Task: estimate the r2SCAN + transition-state theory result for an O vacancy holding one H in amorphous In-Ga oxide (In:Ga = 1:2) (site average) (remark: a learned potential made the glass; not checked against measurements).
Answer: log10(k/s⁻¹) of the lowest-barrier metal-to-metal H hop at 100 °C, q = +1 -5.3, log10(k/s⁻¹) of the lowest-barrier metal-to-metal H hop at 250 °C, q = +1 0.0 and log10(k/s⁻¹) of the lowest-barrier metal-to-metal H hop at 400 °C, q = +1 3.0

Q: What does HSE06 (relaxed in HSE06) + transition-state theory with r2SCAN prefactors give for an O vacancy holding two H in amorphous In-Zn oxide (In:Zn = 5:1) (mean over sites) (remark: a learned potential made the glass; not checked against measurements; a larger cell would probably lower r2SCAN's barrier at some sites)?
A: The decimal logarithm of the per-second rate of the lowest-barrier step from two metal-bonded H to one metal-bonded H plus a hydroxyl group at 100 °C, charge 0 is -0.2, the decimal logarithm of the per-second rate of the lowest-barrier step from two metal-bonded H to one metal-bonded H plus a hydroxyl group at 250 °C, charge 0 is 3.7 and the decimal logarithm of the per-second rate of the lowest-barrier step from two metal-bonded H to one metal-bonded H plus a hydroxyl group at 400 °C, charge 0 is 5.9.

Q: What does HSE06 (relaxed in HSE06) + transition-state theory with r2SCAN prefactors give for oxygen vacancy occupied by two hydrogen atoms in low-density amorphous InGaZnO4 (5.24 g/cm³) (site average) (remark: a learned potential made the glass; not checked against measurements)?
A: The log10 rate constant (s⁻¹) for the lowest-barrier formation of H2 from two metal-bound H, q = 0, T = 100 °C is -4.9, the log10 rate constant (s⁻¹) for the lowest-barrier formation of H2 from two metal-bound H, q = 0, T = 250 °C is 0.2 and the log10 rate constant (s⁻¹) for the lowest-barrier formation of H2 from two metal-bound H, q = 0, T = 400 °C is 3.1.

Task: estimate the r2SCAN + transition-state theory result for an interstitial H2 molecule in a-InGaZnO of composition In:Ga:Zn = 1:3:2 (sites beside voids, averaged) (remark: a learned potential made the glass; not checked against measurements).
Answer: log10 rate of the lowest-barrier H2 diffusion hop, in s⁻¹, charge state 0, T = 100 °C -1.0, log10 rate of the lowest-barrier H2 diffusion hop, in s⁻¹, charge state 0, T = 250 °C 2.8 and log10 rate of the lowest-barrier H2 diffusion hop, in s⁻¹, charge state 0, T = 400 °C 4.9

Task: estimate the DD-PBE0 + transition-state theory with r2SCAN prefactors result for an interstitial H2 molecule in amorphous In-Ga-Zn oxide (In:Ga:Zn = 5:1:3) (mean over sites beside voids) (remark: a learned potential made the glass; not checked against measurements).
Answer: log10 of the lowest-barrier reaction rate (per second) from H2 to metal-bound H and hydroxyl at 100 °C in charge state 0 7.3, log10 of the lowest-barrier reaction rate (per second) from H2 to metal-bound H and hydroxyl at 250 °C in charge state 0 8.7 and log10 of the lowest-barrier reaction rate (per second) from H2 to metal-bound H and hydroxyl at 400 °C in charge state 0 9.4

Task: estimate the HSE06 (relaxed in HSE06) + transition-state theory with r2SCAN prefactors result for an interstitial H2 molecule in a-InGaZnO of composition In:Ga:Zn = 1:4:1 (sites beside voids, averaged) (remark: a learned potential made the glass; not checked against measurements).
Answer: log10 of the lowest-barrier reaction rate (per second) from H2 to metal-bound H and hydroxyl at 100 °C in charge state 0 2.0, log10 of the lowest-barrier reaction rate (per second) from H2 to metal-bound H and hydroxyl at 250 °C in charge state 0 4.9 and log10 of the lowest-barrier reaction rate (per second) from H2 to metal-bound H and hydroxyl at 400 °C in charge state 0 6.4

Task: estimate the HISS + transition-state theory with r2SCAN prefactors result for O vacancy in amorphous In–Zn–O with a cation ratio In:Zn of 1:2 (site average) (remark: a learned potential made the glass; not checked against measurements; only 11 of 28 sites gave a value; in r2SCAN it would probably ionise first at most sites; a larger cell would probably lower r2SCAN's barrier at most sites).
Answer: lg(k/s⁻¹) of lowest-barrier vacancy hopping at 100 °C in charge state 0 -14.2, lg(k/s⁻¹) of lowest-barrier vacancy hopping at 250 °C in charge state 0 -6.1 and lg(k/s⁻¹) of lowest-barrier vacancy hopping at 400 °C in charge state 0 -1.6

Q: What does DD-PBE0 + transition-state theory with r2SCAN prefactors give for O vacancy in amorphous In–Zn–O with a cation ratio In:Zn of 1:3 (site average) (remark: a learned potential made the glass; not checked against measurements; only 14 of 28 sites gave a value; in r2SCAN it would probably ionise first at most sites; a larger cell would probably lower r2SCAN's barrier at most sites)?
A: The lg(k/s⁻¹) of lowest-barrier vacancy hopping at 100 °C in charge state 0 is -6.5, the lg(k/s⁻¹) of lowest-barrier vacancy hopping at 250 °C in charge state 0 is -0.7 and the lg(k/s⁻¹) of lowest-barrier vacancy hopping at 400 °C in charge state 0 is 2.4.

Task: estimate the DD-PBE0 + transition-state theory with r2SCAN prefactors result for H interstitial in amorphous In-Ga-Zn-O (In:Ga:Zn = 5:1:6) (site average) (remark: a learned potential made the glass; not checked against measurements).
Answer: log10 of the proton hop rate (s⁻¹) to another O, lowest-barrier hop, charge state +1, 100 °C 5.9, log10 of the proton hop rate (s⁻¹) to another O, lowest-barrier hop, charge state +1, 250 °C 7.9 and log10 of the proton hop rate (s⁻¹) to another O, lowest-barrier hop, charge state +1, 400 °C 9.0

Task: estimate the DD-PBE0 + transition-state theory with r2SCAN prefactors result for an O vacancy holding two H in amorphous In2O3 (mean over sites) (remark: a learned potential made the glass; not checked against measurements; in r2SCAN it would probably ionise first at some sites).
Answer: log10(k/s⁻¹) of the lowest-barrier metal-to-metal H hop at 100 °C, q = 0 3.5, log10(k/s⁻¹) of the lowest-barrier metal-to-metal H hop at 250 °C, q = 0 6.1 and log10(k/s⁻¹) of the lowest-barrier metal-to-metal H hop at 400 °C, q = 0 7.6

Q: What does DD-PBE0 + transition-state theory with r2SCAN prefactors give for hydrogen interstitial defect in a-In-Zn-O, In/Zn = 1/5 (site average) (remark: a learned potential made the glass; not checked against measurements; in r2SCAN it would probably ionise first at some sites; a larger cell would probably lower r2SCAN's barrier at some sites)?
A: The log10(k/s⁻¹) of the lowest-barrier metal-to-metal H hop at 100 °C, q = -1 is 0.1, the log10(k/s⁻¹) of the lowest-barrier metal-to-metal H hop at 250 °C, q = -1 is 3.9 and the log10(k/s⁻¹) of the lowest-barrier metal-to-metal H hop at 400 °C, q = -1 is 6.0.

Q: What does HSE06 (relaxed in HSE06) + transition-state theory with r2SCAN prefactors give for interstitial H in amorphous In-Ga oxide (In:Ga = 1:1) (mean over sites) (remark: a learned potential made the glass; not checked against measurements; in r2SCAN it would probably ionise first at some sites)?
A: The log10(k/s⁻¹) of the lowest-barrier metal-to-metal H hop at 100 °C, q = -1 is 2.2, the log10(k/s⁻¹) of the lowest-barrier metal-to-metal H hop at 250 °C, q = -1 is 5.4 and the log10(k/s⁻¹) of the lowest-barrier metal-to-metal H hop at 400 °C, q = -1 is 7.1.

Task: estimate the DD-PBE0 + transition-state theory with r2SCAN prefactors result for H interstitial in amorphous In-Ga-Zn-O (In:Ga:Zn = 2:3:1) (site average) (remark: a learned potential made the glass; not checked against measurements; only 13 of 32 sites gave a value; in r2SCAN it would probably ionise first at some sites; a larger cell would probably lower r2SCAN's barrier at some sites).
Answer: order of magnitude (log10) of the per-second rate of the lowest-barrier hop from H on metal to hydroxyl at 100 °C, charge -1 -1.6, order of magnitude (log10) of the per-second rate of the lowest-barrier hop from H on metal to hydroxyl at 250 °C, charge -1 2.7 and order of magnitude (log10) of the per-second rate of the lowest-barrier hop from H on metal to hydroxyl at 400 °C, charge -1 5.1

Q: What does HSE06 (relaxed in HSE06) + transition-state theory with r2SCAN prefactors give for V_OH defect (one H inside an O vacancy) in a-In-Ga-Zn-O with In:Ga:Zn = 2:1:1 (site average) (remark: a learned potential made the glass; not checked against measurements)?
A: The log10(k/s⁻¹) of the lowest-barrier metal-to-metal H hop at 100 °C, q = +1 is -9.9, the log10(k/s⁻¹) of the lowest-barrier metal-to-metal H hop at 250 °C, q = +1 is -3.3 and the log10(k/s⁻¹) of the lowest-barrier metal-to-metal H hop at 400 °C, q = +1 is 0.4.

Task: estimate the HSE06 + transition-state theory with r2SCAN prefactors result for an interstitial H2 molecule in a-InGaZnO of composition In:Ga:Zn = 10:1:1 (sites beside voids, averaged) (remark: a learned potential made the glass; not checked against measurements).
Answer: log10 rate of the lowest-barrier H2 diffusion hop, in s⁻¹, charge state 0, T = 100 °C -2.0, log10 rate of the lowest-barrier H2 diffusion hop, in s⁻¹, charge state 0, T = 250 °C 2.1 and log10 rate of the lowest-barrier H2 diffusion hop, in s⁻¹, charge state 0, T = 400 °C 4.4

Task: estimate the HSE06 (relaxed in HSE06) + transition-state theory with r2SCAN prefactors result for an O vacancy in amorphous In-Ga-Zn oxide (In:Ga:Zn = 3:2:1) (mean over sites) (remark: a learned potential made the glass; not checked against measurements).
Answer: lg(k/s⁻¹) of lowest-barrier vacancy hopping at 100 °C in charge state +2 4.4, lg(k/s⁻¹) of lowest-barrier vacancy hopping at 250 °C in charge state +2 6.8 and lg(k/s⁻¹) of lowest-barrier vacancy hopping at 400 °C in charge state +2 8.2

Q: What does HSE06 + transition-state theory with r2SCAN prefactors give for interstitial H2 in amorphous In-Zn-O (In:Zn = 2:1) (sites beside voids, averaged) (remark: a learned potential made the glass; not checked against measurements; only 4 of 8 sites gave a value)?
A: The log10 of the lowest-barrier hop's rate per second (charge 0, from one H on metal and a hydroxyl to H2, at 100 °C) is 4.6, the log10 of the lowest-barrier hop's rate per second (charge 0, from one H on metal and a hydroxyl to H2, at 250 °C) is 7.1 and the log10 of the lowest-barrier hop's rate per second (charge 0, from one H on metal and a hydroxyl to H2, at 400 °C) is 8.4.

Task: estimate the r2SCAN + transition-state theory result for an O vacancy holding two H in amorphous In-Ga-Zn oxide (In:Ga:Zn = 1:2:1) (mean over sites) (remark: a learned potential made the glass; not checked against measurements).
Answer: log10(k/s⁻¹) of the lowest-barrier metal-to-metal H hop at 100 °C, q = 0 4.4, log10(k/s⁻¹) of the lowest-barrier metal-to-metal H hop at 250 °C, q = 0 6.8 and log10(k/s⁻¹) of the lowest-barrier metal-to-metal H hop at 400 °C, q = 0 8.1

Task: estimate the HISS + transition-state theory with r2SCAN prefactors result for H interstitial in amorphous In-Ga-Zn-O (In:Ga:Zn = 4:1:1) (site average) (remark: a learned potential made the glass; not checked against measurements).
Answer: log10 of the proton hop rate (s⁻¹) to another O, lowest-barrier hop, charge state +1, 100 °C 5.8, log10 of the proton hop rate (s⁻¹) to another O, lowest-barrier hop, charge state +1, 250 °C 7.8 and log10 of the proton hop rate (s⁻¹) to another O, lowest-barrier hop, charge state +1, 400 °C 9.0

Q: What does HSE06 (relaxed in HSE06) + transition-state theory with r2SCAN prefactors give for interstitial H in amorphous In-Ga-Zn oxide (In:Ga:Zn = 1:1:4) (mean over sites) (remark: a learned potential made the glass; not checked against measurements; only 11 of 24 sites gave a value; in r2SCAN it would probably ionise first at some sites; a larger cell would probably lower r2SCAN's barrier at most sites)?
A: The order of magnitude (log10) of the per-second rate of the lowest-barrier hop from H on metal to hydroxyl at 100 °C, charge -1 is -1.4, the order of magnitude (log10) of the per-second rate of the lowest-barrier hop from H on metal to hydroxyl at 250 °C, charge -1 is 2.8 and the order of magnitude (log10) of the per-second rate of the lowest-barrier hop from H on metal to hydroxyl at 400 °C, charge -1 is 5.2.

Task: estimate the r2SCAN + transition-state theory result for a doubly H-occupied O vacancy in amorphous indium zinc oxide (In/Zn = 1/1) (site average) (remark: a learned potential made the glass; not checked against measurements).
Answer: log10(k/s⁻¹) of the lowest-barrier metal-to-metal H hop at 100 °C, q = 0 4.8, log10(k/s⁻¹) of the lowest-barrier metal-to-metal H hop at 250 °C, q = 0 7.3 and log10(k/s⁻¹) of the lowest-barrier metal-to-metal H hop at 400 °C, q = 0 8.7

Q: What does r2SCAN + transition-state theory give for interstitial H in amorphous In-Ga oxide (In:Ga = 1:5) (mean over sites) (remark: a learned potential made the glass; not checked against measurements; in r2SCAN it would probably ionise first at some sites)?
A: The log10(k/s⁻¹) of the lowest-barrier metal-to-metal H hop at 100 °C, q = -1 is 2.5, the log10(k/s⁻¹) of the lowest-barrier metal-to-metal H hop at 250 °C, q = -1 is 5.5 and the log10(k/s⁻¹) of the lowest-barrier metal-to-metal H hop at 400 °C, q = -1 is 7.2.